First-principles data

Crystal  Symmetry  System  Method  Remark  Isotropic ²⁷Al hyperfine coupling a [MHz]  Axial ²⁷Al hyperfine coupling b (A∥ = a + 2b) [MHz]
wurtzite AlN  P63mc  Ga_Al-V_Al associate, charge -2, spin 1/2, about Cs symmetry, nucleus: Al with 4 N at 1.88 to 1.90 Å, 4.6 Å from the atom with the most spin, mean of 2 alike  HSE06  the isotropic part lacks core polarization  1.12  1.06